Q: What does RPBE give for Al-substituted Mo site at the tetragonal MoSi2(110)–β-Si3N4(0001) coincidence-lattice interface (interfacial solute density of one atom per 0.53 nm², 3:1 surface cells in coincidence at 29.9°, Si3N4 side strained by 3.1% and 2.8%) (remark: not checked against measurements; an idealized interface, with no sites tried inside the Si3N4)?
A: The solute segregation energy to the energetically preferred site from a substitutional site in bulk MoSi2 (negative if bound) is -2.90 eV.